cubic SrS(100) on top of tetragonal FeGa3(001) by r2SCAN+rVV10 → interface separation energy 0.851 J m⁻², minimum distance across the interface d_min 2.42 Å, interfacial dipole shift -1.57 eV
hexagonal MoTe2(0001) on top of cubic K2Se(111) by r2SCAN+rVV10 → interface separation energy 0.227 J m⁻², minimum distance across the interface d_min 3.48 Å, interfacial dipole shift 0.860 eV
rutile IrO2(100) on top of orthorhombic SrNbO3(100) by r2SCAN+rVV10 → interface separation energy 3.91 J m⁻², minimum distance across the interface d_min 1.93 Å, contact potential across the interface 4.02 eV
tetragonal BaMoO4(001) on top of cubic BaSnO3(100) by r2SCAN+rVV10 → interface separation energy 1.15 J m⁻², minimum distance across the interface d_min 2.24 Å, interfacial dipole shift -1.04 eV
tetragonal Sn(101) on top of β-WP2(010), fit 4 by r2SCAN+rVV10 → interface separation energy 1.38 J m⁻², minimum distance across the interface d_min 2.56 Å, contact potential across the interface -0.839 eV
Fm-3m VN(100) on Fddd Sc2Te3(001) by r2SCAN+rVV10 (remark: this method failed a lab check: work of separation) → interface separation energy 0.632 J m⁻²
P21/c La2Si2O7(011) on Fd-3m Ge(110) by r2SCAN+rVV10 → interface separation energy 0.605 J m⁻², minimum distance across the interface d_min 1.91 Å, interfacial dipole shift -0.933 eV
orthorhombic Hf3AlN(021) on top of tetragonal BaCu2O2(101) by r2SCAN+rVV10 (remark: this method failed a lab check: work of separation) → interface separation energy 1.97 J m⁻²